Simulation summary

## wurtzite aluminium arsenide, -3.6% [0001] uniaxial strain, lateral dimensions fixed
DFT-HSE06 results
calculated E_g: 2.15 eV
experimental value: unstrained AlAs (F-43m): band gap = 2.17 eV (300 K, indirect)

## Rb₃KS₂ [P4̄m2]
DFT-HSE06 results
calculated E_g: 2.94 eV

## SnHfSiGeO₇ [P1], -3.6% [001] uniaxial strain, lateral dimensions fixed
sX-LDA results
calculated E_g: 3.75 eV

## Zr₈Pt₂AgAu [I4/mmm], (100) plane strained biaxially by -1.6%
DFT-HSE06 results
calculated E_g: 0.00 eV